| formula | system | functional | remark | base-10 logarithm of the uptake rate on Ru(0001) relative to SiOCH at 150 °C |
|---|---|---|---|---|
| bare Ru(0001) versus methylated amorphous SiO2 (a model of SiOCH), with 2.8 Si-CH3 and 1.4 OH per nm² | initial uptake of tricarbonyl(trimethylenemethane)ruthenium after the inhibitor acetylacetone (enol) (100 Pa; a full layer wherever it stays), precursor at 10 Pa | transition-state theory on r²SCAN+rVV10 (no better than guessing on published processes) | this method missed its lab check on sticking probabilities; first steps on ideal surfaces, not a film's selectivity; one patch of a glass that a learned potential made; the slab may have a lower form; this approach missed its lab check on selectivity; uptake on Ru(0001) is rough; uptake on SiOCH may be too low | 3.0 |